Formula & Symmetry & Theory & Calculated excess of the optical onset over the energy gap [eV] & E$_{onset}$ (direct absorption, α = 10/μm) [eV] & Coefficient of direct absorption for 589 nm light [per μm] & Photovoltaic efficiency limit of a 0.5 μm film from direct optical transitions [%] \\
\hline
CsCeZnTe$_{3}$ & Cmcm & r2SCAN+rVV10 shifted to the HSE06 gap & 0.97 & 3.51 & 0.00 & 5.0 \\